Relaxed structures from a DFT study of interstitial C near the interface of nitrided SiO2 on 4H-SiC(11-20)

They can include metastable forms and reference structures, such as a clean host or a free molecule. Learned potentials proposed many of the starting structures, and made any amorphous part.

A periodic cell (C69H4N12O60Si107, charge -1, net moment 1 μB), relaxed in r2SCAN:
252
Lattice="10.6618 0 0 0 10.0772 0 0.2082 1.0451 27.3764" pbc="T T T"
Si 6.31 8.048 0.442
Si 2.575 0.224 0.639
C 2.658 2.154 0.624
Si 8.003 0.517 0.714
Si 0.9 2.921 0.669
Si 9.909 5.448 0.673
C 6.312 9.877 0.69
Si 6.215 2.879 0.815
Si 4.42 5.184 0.844
Si 0.917 7.888 0.786
N 7.832 2.253 0.919
N 6.099 4.624 0.91
N 0.815 4.682 0.891
N 9.974 7.186 0.901
N 0.947 9.649 0.903
N 4.175 6.854 0.961
C 8.852 4.74 2.12
C 7.062 7.25 2.067
Si 8.891 7.847 2.143
Si 5.322 0.286 2.201
Si 10.676 0.275 2.2
C 10.64 2.172 2.167
Si 8.858 2.852 2.199
Si 7.061 5.356 2.164
C 3.559 9.661 2.17
C 8.901 9.755 2.158
C 5.282 2.172 2.279
Si 3.504 2.742 2.256
C 3.474 4.608 2.315
Si 1.732 5.304 2.253
C 1.735 7.182 2.316
Si 3.488 7.75 2.289
Si 2.652 0.224 3.745
Si 8.003 0.284 3.735
Si 9.73 5.328 3.734
Si 6.208 7.832 3.695
C 6.221 9.721 3.74
C 2.618 2.118 3.776
C 7.998 2.192 3.769
Si 0.847 2.778 3.754
Si 6.204 2.803 3.778
C 0.841 4.67 3.789
C 6.214 4.702 3.765
Si 4.418 5.288 3.794
C 4.433 7.186 3.798
C 9.71 7.225 3.758
Si 0.836 7.826 3.797
C 0.862 9.716 3.782
Si 5.328 0.261 5.282
Si 10.65 0.267 5.31
C 5.315 2.161 5.312
C 10.638 2.159 5.311
Si 3.529 2.768 5.303
Si 8.867 2.792 5.308
C 3.527 4.659 5.329
C 8.86 4.682 5.292
Si 1.746 5.297 5.311
Si 7.087 5.316 5.295
C 1.754 7.194 5.323
C 7.085 7.208 5.271
Si 3.541 7.814 5.317
Si 8.855 7.832 5.293
C 3.549 9.701 5.302
C 8.871 9.721 5.295
Si 7.987 0.266 6.833
Si 0.872 2.778 6.843
Si 6.203 2.784 6.842
C 6.205 4.673 6.844
Si 4.425 5.295 6.85
Si 9.758 5.304 6.83
C 9.759 7.199 6.835
Si 0.876 7.818 6.847
Si 6.206 7.82 6.816
C 6.21 9.709 6.83
Si 2.656 10.334 6.84
C 2.649 2.15 6.855
C 7.981 2.161 6.854
C 0.869 4.666 6.855
C 4.431 7.19 6.855
C 0.879 9.707 6.857
C 5.318 2.154 8.38
C 10.65 2.15 8.389
Si 3.541 2.775 8.389
Si 8.874 2.776 8.387
C 3.542 4.663 8.392
C 8.874 4.665 8.379
Si 1.765 5.294 8.381
Si 7.1 5.3 8.371
C 1.773 7.189 8.381
C 7.105 7.193 8.358
Si 3.55 7.814 8.385
Si 8.881 7.816 8.369
C 3.548 9.704 8.387
C 8.881 9.705 8.379
Si 5.326 10.337 8.365
Si 10.658 10.334 8.394
C 2.654 2.147 9.942
C 7.986 2.149 9.935
Si 0.874 2.767 9.926
Si 6.208 2.776 9.91
C 0.88 4.656 9.922
C 6.216 4.665 9.916
Si 4.441 5.293 9.916
Si 9.765 5.288 9.915
C 4.453 7.19 9.923
C 9.78 7.184 9.906
Si 0.897 7.807 9.913
Si 6.229 7.814 9.897
C 0.89 9.697 9.946
C 6.222 9.701 9.898
Si 2.667 10.329 9.932
Si 8 10.332 9.918
C 5.33 2.156 11.445
Si 1.781 5.277 11.447
Si 7.1 5.295 11.45
C 1.798 7.184 11.436
C 7.128 7.191 11.43
Si 8.914 7.809 11.442
Si 5.348 10.331 11.429
C 10.652 2.138 11.467
Si 3.54 2.773 11.479
Si 8.868 2.755 11.482
C 8.873 4.65 11.466
C 3.567 4.665 11.458
Si 3.579 7.808 11.464
C 3.561 9.705 11.479
C 8.89 9.7 11.463
Si 10.668 10.318 11.495
Si 0.844 2.727 13.033
Si 6.204 2.776 12.998
C 0.887 4.632 12.997
C 6.22 4.666 13.03
Si 4.435 5.293 13.015
Si 9.8 5.288 12.974
C 4.508 7.176 13.024
C 9.843 7.176 12.977
Si 0.952 7.794 12.994
Si 6.273 7.801 12.989
C 6.247 9.696 12.966
Si 2.663 10.341 13.03
Si 8.026 10.301 13.032
C 2.62 2.149 13.068
C 7.971 2.13 13.063
C 0.908 9.682 13.094
N 10.53 2.007 14.347
N 5.182 2.145 14.278
N 3.451 4.628 14.338
N 1.975 7.11 14.262
N 7.278 7.139 14.293
Si 1.843 5.373 14.43
N 8.973 9.58 14.372
Si 5.311 10.459 14.39
Si 3.601 2.874 14.496
Si 7.202 5.377 14.475
Si 3.556 7.819 14.491
Si 8.895 7.815 14.46
C 3.614 9.687 14.508
Si 8.946 2.767 14.557
C 8.959 4.669 14.561
Si 10.565 10.33 14.579
H 3.105 10.038 15.415
O 6.344 10.123 15.576
O 0.886 5.148 15.75
H 8.368 2.277 15.826
O 6.43 4.891 15.809
O 9.6 7.098 15.769
Si 9.944 5.487 15.937
O 4.193 7.289 15.889
O 3.117 2.507 16.026
O 0.453 9.891 16.076
O 4.158 4.634 17.175
Si 5.741 5.003 17.248
Si 6.435 9.972 17.152
O 9.532 5.01 17.427
Si 4.659 7.559 17.41
Si 3.357 3.261 17.462
O 7.806 9.252 17.544
O 5.169 9.079 17.597
Si 0.573 9.942 17.71
O 6.486 1.359 17.784
O 5.854 6.526 17.762
O 0.398 1.4 18.151
O 1.952 3.497 18.188
O 2.021 9.442 18.239
O 6.435 3.953 18.252
O 3.435 7.306 18.426
O 4.28 2.42 18.506
O 10.131 9.063 18.523
Si 5.887 2.506 18.723
Si 9.92 4.975 19
Si 8.576 9.201 18.964
Si 0.97 2.575 19.092
O 0.481 6.011 19.279
Si 2.81 8.504 19.315
O 10.359 3.492 19.47
O 7.947 7.954 19.771
O 8.676 5.441 19.93
O 8.325 10.526 19.864
O 4.047 9.247 20.029
O 6.384 2.275 20.223
O 1.785 1.994 20.357
O 1.827 7.921 20.453
Si 0.734 6.771 20.698
Si 8.51 6.826 20.777
Si 7.305 1.137 20.928
O 9.979 7.38 21.201
O 6.254 10.082 21.434
Si 4.673 9.67 21.467
O 3.829 0.915 21.824
Si 2.409 1.674 21.817
O 1.168 5.702 21.829
O 8.231 1.875 22.028
O 7.579 6.597 22.059
O 9.917 3.996 22.48
O 4.493 8.431 22.466
O 2.748 3.038 22.629
O 1.308 10.886 22.624
Si 8.567 3.183 22.934
O 7.239 4.126 22.859
Si 0.34 5.074 23.079
Si 6.965 5.677 23.267
O 5.429 6.155 23.472
Si 4.955 7.692 23.844
O 10.221 6.185 23.904
Si 2.418 3.338 24.188
O 1.396 4.567 24.171
O 6.303 8.457 24.317
Si 1.284 10.724 24.259
O 8.928 2.702 24.439
O 7.747 5.847 24.681
O 8.945 8.136 24.673
O 2.359 9.649 24.685
O 7.793 10.496 24.713
O 10.41 10.51 24.701
O 1.654 2.106 24.866
Si 9.155 6.58 25.023
O 3.84 7.806 24.966
O 3.699 3.663 25.093
Si 7.614 8.939 25.076
Si 9.104 1.26 25.151
Si 3.28 9.073 26.007
O 9.572 6.193 26.539
Si 4.009 3.921 26.651
O 7.603 8.708 26.672
O 3.375 10.724 26.655
O 9.114 1.387 26.754
H 0.368 3.658 26.809
O 5.572 3.452 26.872
O 4.008 5.534 26.889
O 1.995 8.454 26.894
H 5.963 1.22 27.2
C 4.833 8.679 27.199

A periodic cell (C69H4N12O60Si107, charge +2), relaxed in HSE06:
252
Lattice="10.6618 0 0 0 10.0772 0 0.2082 1.0451 27.3764" pbc="T T T"
Si 2.628 0.161 0.577
C 2.708 2.127 0.557
Si 0.943 2.857 0.628
Si 7.997 0.389 0.702
Si 4.616 5.289 0.73
Si 9.926 5.397 0.665
Si 6.198 7.822 0.695
Si 0.919 7.858 0.722
C 6.285 9.69 0.698
Si 6.24 2.838 0.77
N 0.994 9.599 0.829
N 7.818 2.134 0.91
N 0.856 4.631 0.916
N 6.204 4.593 0.868
N 4.631 7.031 0.912
N 10.01 7.133 0.908
Si 1.976 5.388 1.975
Si 0.04 0.182 2.129
C 10.652 2.059 2.078
C 8.867 4.655 2.078
C 3.614 9.669 2.121
Si 5.374 0.266 2.198
C 5.328 2.148 2.248
Si 3.566 2.729 2.181
Si 8.864 2.75 2.161
C 3.625 4.636 2.195
Si 7.111 5.287 2.168
C 1.884 7.204 2.184
C 7.191 7.167 2.151
Si 3.671 7.778 2.199
Si 8.96 7.794 2.168
C 8.935 9.68 2.151
Si 2.73 0.197 3.709
Si 8.057 0.238 3.733
C 2.668 2.116 3.721
C 8.05 2.146 3.749
Si 0.838 2.405 3.7
C 0.428 4.258 3.7
Si 9.517 5.314 3.708
C 9.817 7.159 3.748
Si 6.296 7.804 3.734
C 0.921 9.684 3.734
C 6.277 9.694 3.728
Si 6.254 2.766 3.763
C 6.28 4.664 3.754
C 1.445 4.99 3.794
Si 4.509 5.293 3.763
C 4.509 7.188 3.766
Si 0.954 7.785 3.755
Si 5.399 0.249 5.28
C 5.372 2.143 5.287
C 10.675 2.087 5.31
Si 3.592 2.746 5.294
Si 8.901 2.739 5.307
C 3.672 4.644 5.321
C 8.891 4.64 5.305
Si 7.118 5.288 5.319
C 1.859 7.243 5.321
C 7.164 7.176 5.278
Si 3.652 7.834 5.308
Si 8.934 7.797 5.305
C 3.617 9.707 5.267
C 8.927 9.677 5.277
Si 10.699 10.267 5.319
Si 2.014 5.413 5.522
C 2.712 2.139 6.823
C 8.034 2.133 6.835
Si 0.945 2.752 6.833
Si 6.26 2.757 6.842
C 0.949 4.655 6.819
Si 9.828 5.298 6.834
C 4.508 7.18 6.836
C 9.837 7.184 6.821
Si 6.283 7.809 6.832
C 0.944 9.695 6.843
C 6.271 9.693 6.814
Si 2.722 10.323 6.832
Si 8.045 10.317 6.837
C 6.283 4.646 6.852
Si 4.537 5.285 6.881
Si 0.941 7.826 6.867
C 7.174 7.181 8.348
C 5.373 2.14 8.357
C 10.711 2.145 8.356
Si 3.602 2.762 8.385
Si 8.933 2.762 8.381
C 3.606 4.654 8.371
C 8.949 4.652 8.356
Si 1.832 5.284 8.406
Si 7.177 5.289 8.385
C 1.841 7.176 8.361
Si 3.617 7.807 8.385
Si 8.945 7.805 8.374
C 3.607 9.694 8.359
C 8.943 9.692 8.359
Si 5.384 10.325 8.364
Si 10.714 10.329 8.395
C 2.708 2.14 9.913
C 8.041 2.141 9.906
Si 0.931 2.756 9.918
Si 6.265 2.768 9.901
C 0.936 4.645 9.905
C 6.277 4.657 9.898
Si 4.504 5.288 9.917
Si 9.825 5.28 9.916
C 4.513 7.183 9.904
C 9.842 7.174 9.887
Si 0.954 7.802 9.909
Si 6.288 7.807 9.896
C 0.946 9.691 9.923
C 6.278 9.694 9.878
Si 2.721 10.322 9.922
Si 8.053 10.324 9.911
C 10.7 2.132 11.436
C 5.379 2.152 11.416
C 8.923 4.644 11.442
C 3.619 4.66 11.433
Si 1.836 5.273 11.444
Si 7.152 5.291 11.449
C 1.854 7.178 11.41
C 7.181 7.186 11.409
Si 8.965 7.805 11.432
C 8.941 9.696 11.436
Si 5.398 10.329 11.421
Si 8.918 2.75 11.47
Si 3.592 2.768 11.467
Si 3.633 7.804 11.459
C 3.612 9.7 11.451
Si 10.716 10.313 11.488
C 9.893 7.175 12.946
C 6.295 9.696 12.946
C 2.664 2.149 13.032
C 8.018 2.131 13.032
Si 0.889 2.724 13.012
Si 6.25 2.775 12.979
C 0.929 4.627 12.969
C 6.266 4.665 13.011
Si 4.482 5.295 13.002
Si 9.845 5.288 12.961
C 4.556 7.177 13.008
Si 0.998 7.794 12.973
Si 6.321 7.802 12.975
Si 2.706 10.342 13.006
Si 8.071 10.303 13.013
C 0.951 9.682 13.071
N 5.218 2.144 14.238
N 2.02 7.107 14.219
N 10.569 2.005 14.307
N 3.487 4.628 14.297
N 7.33 7.139 14.255
N 9.013 9.581 14.332
Si 1.883 5.377 14.406
Si 8.938 7.82 14.429
Si 5.347 10.461 14.372
Si 8.992 2.772 14.533
Si 3.644 2.878 14.47
C 8.999 4.673 14.536
Si 7.244 5.385 14.465
Si 3.59 7.827 14.478
C 3.65 9.692 14.473
Si 10.598 10.333 14.566
H 3.142 10.047 15.379
O 6.347 10.123 15.577
O 0.915 5.164 15.712
O 9.646 7.115 15.728
H 8.411 2.272 15.795
O 6.459 4.94 15.797
Si 9.98 5.508 15.912
O 4.177 7.32 15.895
O 3.151 2.525 15.989
O 0.442 9.899 16.071
O 4.157 4.678 17.107
Si 5.735 5.051 17.223
Si 6.381 10.015 17.164
Si 3.338 3.323 17.412
O 9.538 5.066 17.397
Si 4.628 7.593 17.423
O 5.116 9.12 17.602
O 7.75 9.326 17.596
Si 0.526 9.97 17.71
O 6.401 1.412 17.767
O 5.831 6.566 17.754
O 0.396 1.443 18.103
O 1.901 3.573 18.07
O 6.408 3.999 18.234
O 1.94 9.42 18.265
O 3.414 7.327 18.448
O 4.222 2.511 18.504
O 10.064 9.154 18.552
Si 5.829 2.57 18.706
Si 0.937 2.66 18.993
Si 9.866 5.018 18.978
Si 8.517 9.281 19.009
O 0.428 6.03 19.314
Si 2.734 8.492 19.332
O 10.31 3.53 19.418
O 7.897 8.022 19.803
O 8.612 5.486 19.896
O 8.257 10.585 19.943
O 3.935 9.292 20.055
O 6.307 2.334 20.214
O 1.792 2.154 20.264
O 1.783 7.891 20.497
Si 0.659 6.77 20.735
Si 8.435 6.854 20.76
Si 7.197 1.205 20.951
O 9.901 7.373 21.241
O 6.131 10.154 21.448
Si 4.553 9.775 21.456
Si 2.339 1.823 21.723
O 3.723 1.023 21.828
O 1.04 5.694 21.895
O 7.468 6.613 22.029
O 8.042 1.954 22.122
O 1.164 0.971 22.464
O 4.305 8.59 22.535
O 2.644 3.152 22.608
O 9.671 4.112 22.654
Si 8.316 3.268 23.026
O 6.995 4.21 22.954
Si 0.181 5.143 23.147
Si 6.842 5.789 23.277
O 5.31 6.305 23.559
Si 4.944 7.879 23.819
O 10.201 6.355 23.982
Si 1.018 10.839 24.049
O 6.393 8.528 24.066
Si 2.305 3.375 24.162
O 1.192 4.52 24.24
O 1.893 9.577 24.523
O 10.14 10.709 24.454
O 8.576 2.775 24.563
O 7.694 5.983 24.663
O 1.658 2.042 24.814
O 3.583 3.739 25.079
Si 9.102 6.649 25.091
O 4.013 8.215 25.129
O 8.895 8.248 25.071
O 7.563 10.51 25.052
Si 8.894 1.329 25.18
Si 7.438 8.92 25.191
Si 2.849 9.158 25.736
Si 4.027 3.99 26.589
O 9.552 6.118 26.575
O 6.916 8.389 26.631
O 3.383 10.465 26.622
O 9.169 1.33 26.781
O 5.567 3.466 26.833
H 0.392 3.662 26.77
O 4.084 5.619 26.844
O 1.891 8.348 26.785
H 5.956 11.075 27.18

A periodic cell (C69H4N12O60Si107, charge +1, net moment 1 μB), relaxed in HSE06:
252
Lattice="10.6618 0 0 0 10.0772 0 0.2082 1.0451 27.3764" pbc="T T T"
N 4.391 6.54 0.217
C 2.702 2.041 0.591
Si 4.521 4.898 0.645
Si 2.592 0.138 0.653
Si 8.106 0.468 0.741
Si 0.946 2.871 0.651
Si 9.94 5.385 0.694
Si 6.45 8.031 0.743
C 6.392 9.832 0.742
Si 6.292 2.76 0.797
Si 0.911 7.839 0.798
N 7.91 2.185 0.93
N 6.193 4.511 0.871
N 0.867 4.64 0.868
N 9.999 7.131 0.939
C 4.64 7.489 0.934
N 0.98 9.588 0.902
C 8.919 4.686 2.137
Si 0.077 0.246 2.223
C 0.046 2.138 2.161
Si 3.563 2.691 2.225
Si 8.926 2.803 2.217
C 3.564 4.6 2.193
Si 1.805 5.27 2.214
Si 7.134 5.263 2.176
C 7.198 7.173 2.181
Si 8.998 7.802 2.223
C 3.59 9.748 2.209
C 8.973 9.708 2.184
Si 5.387 0.289 2.25
C 5.347 2.147 2.277
C 1.849 7.164 2.259
Si 3.526 7.915 2.405
C 6.273 4.676 3.75
Si 4.483 5.266 3.746
Si 9.807 5.297 3.746
Si 2.694 0.272 3.783
Si 8.069 0.263 3.76
C 2.677 2.147 3.768
C 8.059 2.165 3.77
Si 0.906 2.773 3.753
Si 6.268 2.779 3.788
C 0.924 4.663 3.76
C 4.516 7.177 3.776
C 9.817 7.196 3.785
Si 0.931 7.808 3.8
Si 6.297 7.812 3.766
C 0.933 9.701 3.782
C 6.285 9.697 3.755
Si 0.048 0.257 5.32
Si 5.39 0.254 5.304
C 0.04 2.149 5.295
C 5.375 2.15 5.303
Si 3.595 2.772 5.304
Si 8.93 2.775 5.316
C 3.598 4.66 5.284
C 8.928 4.664 5.284
Si 1.817 5.286 5.303
Si 7.155 5.296 5.299
C 1.835 7.183 5.309
C 7.166 7.188 5.292
Si 3.608 7.809 5.331
Si 8.938 7.816 5.319
C 3.61 9.699 5.292
C 8.936 9.703 5.298
C 2.71 2.148 6.835
C 8.04 2.151 6.843
Si 0.933 2.771 6.839
Si 6.264 2.774 6.844
C 0.935 4.659 6.832
C 6.267 4.663 6.827
Si 4.492 5.29 6.834
Si 9.823 5.293 6.834
C 4.501 7.185 6.842
C 9.831 7.187 6.836
Si 0.943 7.812 6.848
Si 6.275 7.813 6.836
C 0.942 9.7 6.847
C 6.272 9.7 6.829
Si 2.716 10.332 6.846
Si 8.047 10.335 6.843
C 10.707 2.146 8.369
C 5.374 2.15 8.364
Si 3.599 2.772 8.383
Si 8.931 2.771 8.385
C 3.601 4.661 8.362
C 8.933 4.66 8.364
Si 1.825 5.291 8.373
Si 7.16 5.295 8.37
C 1.837 7.185 8.364
C 7.168 7.187 8.354
Si 3.609 7.812 8.384
Si 8.943 7.811 8.374
C 3.606 9.701 8.373
C 8.94 9.7 8.37
Si 5.382 10.334 8.369
Si 10.714 10.331 8.393
C 2.707 2.148 9.919
C 8.037 2.148 9.916
Si 0.928 2.766 9.915
Si 6.262 2.776 9.901
C 0.934 4.655 9.899
C 6.269 4.664 9.898
Si 4.496 5.293 9.903
Si 9.82 5.287 9.91
C 4.509 7.19 9.907
C 9.838 7.182 9.894
Si 0.952 7.807 9.903
Si 6.284 7.814 9.895
C 0.944 9.697 9.931
C 6.276 9.701 9.887
Si 2.719 10.329 9.924
Si 8.052 10.332 9.913
C 10.699 2.14 11.442
C 5.377 2.16 11.423
C 3.616 4.668 11.432
C 8.92 4.652 11.447
Si 1.831 5.279 11.433
Si 7.149 5.298 11.442
C 1.851 7.185 11.413
C 7.179 7.194 11.413
Si 8.964 7.812 11.431
C 8.939 9.703 11.444
Si 5.396 10.336 11.422
Si 3.589 2.776 11.465
Si 8.916 2.758 11.47
Si 3.63 7.811 11.455
C 3.611 9.708 11.458
Si 10.715 10.321 11.485
C 8.016 2.139 13.039
C 2.662 2.156 13.038
Si 0.887 2.731 13.011
Si 6.248 2.783 12.979
C 0.927 4.635 12.971
C 6.264 4.673 13.013
Si 4.479 5.301 12.995
Si 9.842 5.295 12.96
C 4.555 7.184 13.009
C 9.891 7.182 12.951
Si 0.997 7.8 12.97
Si 6.32 7.809 12.972
C 6.294 9.704 12.952
Si 2.705 10.35 13.007
Si 8.07 10.311 13.014
C 0.951 9.689 13.075
N 5.218 2.154 14.245
N 2.018 7.116 14.224
N 10.57 2.012 14.315
N 3.487 4.637 14.3
N 7.328 7.149 14.26
N 9.012 9.588 14.34
Si 1.88 5.385 14.402
Si 8.937 7.828 14.428
Si 5.347 10.471 14.371
Si 8.992 2.778 14.534
Si 3.642 2.887 14.468
C 8.998 4.681 14.544
Si 7.243 5.394 14.461
Si 3.589 7.834 14.471
C 3.651 9.699 14.477
Si 10.598 10.339 14.56
H 3.142 10.052 15.383
O 6.348 10.144 15.583
O 0.916 5.174 15.716
O 9.642 7.124 15.735
H 8.414 2.283 15.8
O 6.46 4.955 15.802
Si 9.981 5.519 15.914
O 4.182 7.328 15.892
O 3.155 2.536 15.996
O 0.45 9.9 16.068
O 4.157 4.692 17.118
Si 5.735 5.065 17.223
Si 6.384 10.03 17.165
Si 3.342 3.333 17.414
O 9.554 5.093 17.414
Si 4.627 7.606 17.416
O 5.122 9.13 17.602
O 7.754 9.343 17.603
Si 0.53 9.988 17.701
O 6.405 1.421 17.784
O 5.826 6.579 17.764
O 0.374 1.465 18.075
O 1.906 3.581 18.081
O 6.411 4.015 18.237
O 1.946 9.462 18.279
O 3.404 7.351 18.436
O 4.227 2.526 18.512
O 10.073 9.173 18.554
Si 5.834 2.586 18.712
Si 0.93 2.662 18.983
Si 9.883 5.038 18.992
Si 8.527 9.304 19.01
O 0.449 6.042 19.342
Si 2.744 8.519 19.33
O 10.318 3.545 19.427
O 7.917 8.042 19.809
O 8.633 5.508 19.921
O 8.266 10.607 19.947
O 3.966 9.296 20.047
O 1.775 2.107 20.24
O 6.318 2.359 20.221
O 1.797 7.921 20.5
Si 0.681 6.795 20.756
Si 8.455 6.883 20.776
Si 7.216 1.236 20.959
O 9.921 7.4 21.257
Si 4.574 9.78 21.454
O 6.147 10.189 21.464
Si 2.308 1.772 21.704
O 3.712 1.008 21.823
O 1.077 5.737 21.924
O 7.479 6.667 22.041
O 8.079 1.993 22.112
O 1.142 0.894 22.427
O 4.337 8.585 22.519
O 2.578 3.104 22.586
O 9.764 4.102 22.704
O 7.057 4.252 22.921
Si 8.368 3.298 23.031
Si 0.261 5.159 23.196
Si 6.861 5.82 23.282
O 5.319 6.314 23.559
Si 4.917 7.881 23.836
O 10.237 6.341 24.031
Si 0.932 10.816 24.014
Si 2.301 3.307 24.157
O 6.345 8.537 24.155
O 1.346 4.588 24.258
O 10.045 10.683 24.372
O 1.827 9.6 24.55
O 8.572 2.804 24.572
O 7.704 6.001 24.666
O 1.476 2.061 24.765
O 8.895 8.262 25.006
O 7.535 10.545 25.048
O 3.644 3.374 25.054
Si 9.112 6.664 25.112
O 3.921 8.223 25.089
Si 8.875 1.351 25.179
Si 7.459 8.953 25.2
Si 2.78 9.166 25.759
Si 4.053 3.668 26.575
O 9.518 6.154 26.599
O 4.064 5.279 26.726
O 7.049 8.477 26.693
O 3.363 10.438 26.677
O 9.2 1.341 26.765
H 0.411 3.614 26.794
O 1.845 8.364 26.815
O 5.629 3.276 26.871
H 6.066 1.08 27.206
